First-principles data

Compound & Space group & Case & Method & Remark & Energy of substitution [eV] \\
\hline
trigonal BaHfV2O8 & No. 164 & Nb replacing vanadium (Nb_V), on 1 of 6 sublattice sites & r2SCAN meta-GGA & doubtful & -0.41 \\
hexagonal Sc3PtGa2Al3 & No. 189 & Zr replacing Sc (ZrSc), on 1 of 9 sublattice sites & DFT (PBEsol) & - & 0.19 \\
monoclinic Nb3B4 & No. 12 & Hf replacing Nb (HfNb) (7-fold site), on 1 of 15 sublattice sites & HSE06 hybrid DFT & - & -0.01 \\
cubic Ba4Pd3 & No. 220 & Li replacing Pd (LiPd), on 1 of 12 sublattice sites & DFT (PBEsol) & doubtful & 1.34 \\
cubic ZrV4Mo & No. 216 & Ta replacing vanadium (Ta_V), on 1 of 16 sublattice sites & r2SCAN meta-GGA & - & 0.29 \\
trigonal Ga2Al4AsSb5 & No. 156 & Pb replacing Al (PbAl) (site 2 of 4), on 1 of 16 sublattice sites & HSE06 hybrid DFT & doubtful: it includes the strain energy of another functional's geometry & 1.59 \\
orthorhombic VMoC & No. 29 & P replacing C (P_C), on 1 of 8 sublattice sites & HSE06 hybrid DFT & doubtful: it includes the strain energy of another functional's geometry & 1.51 \\
cubic Zr3Au2Al & No. 227 & Mo replacing Zr (MoZr), on 1 of 12 sublattice sites & HSE06 hybrid DFT & - & 1.29 \\
rhombohedral Sc2BiS & No. 166 & Se replacing S (SeS), on 1 of 7 sublattice sites & HSE06 hybrid DFT & - & 0.35 \\
Ba2AuZn3 & Fmmm & Cu substituting for Au, 1 in 4 & HSE06 hybrid DFT & doubtful: it relaxed to a cell whose proportions differ from the given one's by over 8% & 1.31 \\
hexagonal Nb4AlSnC2 & No. 187 & Si replacing C (SiC), on 1 of 8 sublattice sites & r2SCAN meta-GGA & - & 2.88 \\
tetragonal Ta2Nb2Mn & No. 139 & Sc replacing Ta (ScTa), on 1 of 10 sublattice sites & mBEEF & doubtful: it includes the strain energy of another functional's geometry & 0.90 \\
tetragonal Ra2TeF2 & No. 139 & As replacing Te (AsTe), on 1 of 5 sublattice sites & r²SCAN+D3(BJ)-ATM & doubtful: the cell's symmetry or starting geometry may have kept it from a lower structure & 2.74 \\
trigonal CsPbInCl6 & No. 149 & Sn replacing Pb (SnPb), on 1 of 6 sublattice sites & r2SCAN meta-GGA & doubtful: it includes the strain energy of another functional's geometry & 0.82 \\
monoclinic Y6AsSe5 & No. 12 & N replacing Se (NSe) (site 2 of 3), on 1 of 15 sublattice sites & r²SCAN+rVV10+SOC & doubtful: it includes the strain energy of another functional's geometry & 0.69 \\
hexagonal Nb3Te4 & No. 176 & Pb replacing Nb (PbNb), on 1 of 12 sublattice sites & r2SCAN meta-GGA & - & 2.24 \\
hexagonal CaP & No. 189 & Sb replacing P (SbP) (site 2 of 2), on 1 of 36 sublattice sites & DFT (PBEsol) & - & 0.81 \\
delafossite CuAlO2 & R-3m & Pd substituting for Cu, 1 in 16 & MS1 & doubtful: it includes the strain energy of another functional's geometry & 0.51 \\
cubic V2MoMn & No. 225 & Fe replacing Mn (Fe_Mn), on 1 of 8 sublattice sites & PET-OMat-S (machine-learned potential) & - & 0.14 \\
SnGe9 & Cm & B substituting for Ge (site 4 of 5), 1 in 27 & r2SCAN meta-GGA & - & 0.99 \\
monoclinic Sc4SbTe3 & No. 12 & I replacing Te (ITe) (site 1 of 2), on 1 of 18 sublattice sites & r²SCAN+D3(BJ)+SOC & doubtful: it includes the strain energy of another functional's geometry & 1.03 \\
Ti3Te & P1 & Se substituting for Te, 1 in 8 & r2SCAN meta-GGA & - & -1.00 \\
tetragonal Cu2ZnGeTe4 & No. 121 & Hf replacing Zn (HfZn), on 1 of 4 sublattice sites & MACE-MPA-0 (machine-learned potential) & - & 0.34 \\
SrNiAl2 & R-3m & Ga substituting for Al, 1 in 16 & HSE06 hybrid DFT & - & -0.16 \\
monoclinic ScRh6Ga5 & No. 12 & Zn replacing Ga (ZnGa) (site 3 of 3), on 1 of 15 sublattice sites & r²SCAN+SOC & doubtful: it includes the strain energy of another functional's geometry & -0.03 \\
Ge8SSe7 & Pm & As substituting for Se (site 3 of 5), 1 in 14 & DFT-LDA & - & 1.11 \\
ThSi2-type YSi2 & - & Cd replacing Si (CdSi), on 1 of 20 sublattice sites & r2SCAN meta-GGA & - & 0.03 \\
tetragonal MgTiGa2 & No. 123 & Sn replacing Mg (SnMg), on 1 of 8 sublattice sites & HSE06 hybrid DFT & - & 0.82 \\
palmierite-type Sr3V2O8 & - & Na replacing vanadium (Na_V), on 1 of 4 sublattice sites & r2SCAN meta-GGA & doubtful: two programs disagree under PBEsol & 12.94 \\
orthorhombic TaTi3Si2Ge2 & No. 25 & Mo replacing Ta (MoTa), on 1 of 4 sublattice sites & rev-vdW-DF2 & doubtful: it includes the strain energy of another functional's geometry & 0.34 \\
monoclinic NbRh & No. 10 & Pt replacing Rh (PtRh) (site 2 of 2), on 1 of 12 sublattice sites & r²SCAN+SOC & - & -0.60 \\
triclinic Sr5PtAg2 & No. 2 & Co replacing Pt (CoPt), on 1 of 4 sublattice sites & GAM & doubtful: it includes the strain energy of another functional's geometry & 3.54 \\